SOGGA gives Ru₃Rh (Imm2, No. 44) a theoretical bandgap energy of 0.00 eV. hybrid DFT (HSE06) predicts that Sr₂SnTe₃ (C2/c, No. 15) has a theoretical bandgap energy of 1.94 eV. DFT-PBEsol gives TaPd(110) (P4/nmm, No. 129) (9.3-Å-thick slab) a theoretical bandgap energy of 0.00 eV. hybrid DFT (HSE06) gives Sc₅NO₅(100) (C2/m, No. 12) (14.0-Å-thick slab) a theoretical bandgap energy of 0.00 eV. sX-LDA predicts that Rb₂MoO₂S₂ (C2/c, No. 15) has a theoretical bandgap energy of 2.81 eV. hybrid DFT (HSE06) predicts that TiMnO₄(100) (I4̄m2, No. 119) (7.4-Å-thick slab) has a theoretical bandgap energy of 2.09 eV. PBEsol+D3 predicts that ordered Mg₀.₅Zn₀.₅O(100) (Pna2₁, No. 33) (11.3-Å-thick slab) has a theoretical bandgap energy of 2.03 eV. When Mg0.5Zn0.5O (alloy) is measured, the band gap is 4.5 eV (film, metastable solid solution). mTASK predicts that Ru₂Al₃ (I4/mmm, No. 139) has a theoretical bandgap energy of 0.00 eV.